Simulation summary

Task: estimate the HSE06 hybrid DFT result for Cu(Al) in zinc-blende AlP (remark: this method missed its lab check on levels).
Answer: zero phonon line (electron capture at charge -1) 0.91 eV, relaxation energy (electron capture at charge -1) 0.17 eV, mean phonon energy (electron capture at charge -1) 46 meV, lower bound on the Huang Rhys factor (electron capture at charge -1) 3.7, classical barrier to nonradiative capture (electron capture at charge -1) 0.82 eV and emission peak if radiative (electron capture at charge -1) 0.74 eV

Q: What does HSE06 hybrid DFT give for W(La) in rhombohedral AlLaO3 (R-3c, #167)?
A: The zero phonon line (hole capture at charge 0) is 3.91 eV, the relaxation energy (hole capture at charge 0) is 0.95 eV, the mean phonon energy (hole capture at charge 0) is 65 meV, the lower bound on the Huang Rhys factor (hole capture at charge 0) is 14.7, the classical barrier to nonradiative capture (hole capture at charge 0) is 2.31 eV and the emission peak if radiative (hole capture at charge 0) is 2.96 eV.